First-principles data

With r2SCAN meta-GGA, we obtain for Cs4Mg3F10 (Cmce) a shear elastic modulus of 19 GPa and an E of 48 GPa.